Calculated properties

formula & symmetry & method & remark & result \\
\hline
Ra2CdGe2O7 & P-421m & r2SCAN & - & formation energy -2.25 eV per atom \\
GaIrNiTi & I-4m2 & r2SCAN & - & wavelength (dip in reflectance) 410 nm; reflectance (dip in reflectance) 50 % \\
AsP & P21/m & r2SCAN+rVV10 & - & volume 23.5 Å³ per atom \\
K4TlCl5 & Immm & r2SCAN shifted to the HSE06 gap + spin-orbit coupling & - & refractive index at long wavelengths 1.67; electronic permittivity 2.80; refractive index at 589 nm 1.71; birefringence at long wavelengths 0.029; birefringence at 589 nm 0.039; Abbe number 27 \\
ordered Zr0.25Ti0.75Co & P4/mmm & r2SCAN & - & formation energy -0.35 eV per atom \\
AlPbCl5 & C2/c & r2SCAN+rVV10 shifted to the HSE06 gap & - & refractive index at 589 nm (nearly perpendicular to the bc plane) 1.78; refractive index at 589 nm (along b) 1.79; refractive index at 589 nm (at 5° from c) 1.92 \\
LaSrLiS3 & Pnma & r2SCAN shifted to the HSE06 gap & - & refractive index at 589 nm (along a) 2.43; refractive index at 589 nm (along b) 2.39; refractive index at 589 nm (along c) 2.44 \\
SnY5Se4 & I4/m & r2SCAN+rVV10 & - & permittivity at 633 nm (ε1) 3.7; permittivity at 633 nm (ε2) 5.1 \\
Y5NbRu6 & Immm & r2SCAN & - & states at the Fermi level 0.51 per eV per atom \\
Rh2NiO6 & P-31m & r2SCAN+U & - & formation energy -0.86 eV per atom \\
NbZrC2 & R-3m & r2SCAN & metallic, and in good metals electrons carry most of the heat & electronic thermal conductivity by Wiedemann Franz at 300 K 32 W/(m K); bulk over shear modulus 1.37; longitudinal sound speed 8.65 km/s; transverse sound speed 5.26 km/s; mean sound speed 5.81 km/s; Debye temperature 753 K; minimum lattice thermal conductivity 2.0 W/(m K) \\
Y3Ni2Ge7 & Cmmm & r2SCAN & - & electrons per atom (filled shells, Ge 4p) 2.8; band centre from the Fermi level (filled shells, Ge 4p) -3.53 eV \\